At the hybrid DFT (HSE06) level, a $\mathrm{Zn_{Ni}}$ center (site 5 of 5) in PtNi$_{12}$Sb$_{3}$ (P4/mmm) (8.33% Zn substitution) shows an average DOS within approximately ±0.4 eV of the Fermi level of 0.533 states/eV per atom.
At the DFT (r2SCAN) level, a (10$\bar{1}$0) slab of SrAu$_{2}$AgZn$_{2}$ (P$\bar{3}$m1) (film thickness 11.6 Å) shows a surface energy of 1.03 J/m^2.
According to HSE06+D3, HfZrS$_{2}$Se$_{2}$ (P2$_{1}$/m) has an average interlayer distance d of 6.229 angstrom.
According to WC, a (110) slab of Mg$_{3}$HfPd$_{4}$ (P4/mmm) (film thickness 6.9 Å) has an average DOS within approximately ±0.2 eV of the Fermi level of 0.489 states/eV per atom.
According to rVV10, PbZnSeTe (P3m1) has an elastic stiffness constant C$_{44}$ of 5.49 GPa and a Poisson's ratio (Voigt–Reuss–Hill average) of 0.324.
At the DFT (PBEsol) level, a $\mathrm{v_{Mn}}^{0}$ center in SrCuMnSe$_{3}$ (Cmcm) (36-atom cell, chemical potentials of the pure elements) shows a ΔE$_{f}$ of 1.07 eV.
According to r²SCAN+D3(BJ)-ATM, a $\mathrm{v_{Zr}}^{0}$ center in ZrSnS$_{3}$Se (Cm) (36-atom cell, chemical potentials of the pure elements) (remark: doubtful: it includes the strain energy of another functional's geometry) has a ΔE$_{f}$ of 7.30 eV.
At the hybrid DFT (HSE06) level, a $\mathrm{v_{As}}^{0}$ center (site 2 of 2) in GaAl$_{4}$P$_{2}$As$_{3}$ (I$\bar{4}$m2) (50 atoms/cell) shows a mean radial shift ⟨Δr⟩ of the defect's first neighbours (negative if inward) of -0.285 angstrom and a displacement d$_{max}$ of the most displaced host atom of 0.351 angstrom.